Computed values

InGaZnO<sub>4</sub> [R3m, no. 160], +1% biaxial strain in the (0001) plane
functional: GGA-PBEsol
atomic volume: 12 A^3/atom